DFT results

When Sr3Ca2Pd2 (space group C2/m) is calculated with r²SCAN, the plasma frequency is 2.27 eV, the vF,rms is 3.98 ×10⁵ m/s, the ρλ is 41.4 ×10⁻¹⁶ Ω m², the smallest principal plasma frequency is 1.84 eV, the maximum plasma frequency is 2.62 eV and the product of resistivity and electron mean free path along the most favourable axis is 34.3 ×10⁻¹⁶ Ω m².

When Ba₄GaBr₃ (space group P2/c) is calculated with r2SCAN+rVV10, the plasma frequency is 1.34 eV, the vF,rms is 2.29 ×10⁵ m/s, the ρλ is 72.1 ×10⁻¹⁶ Ω m², the smallest principal plasma frequency is 1.27 eV, the maximum plasma frequency is 1.42 eV and the product of resistivity and electron mean free path along the most favourable axis is 67.1 ×10⁻¹⁶ Ω m².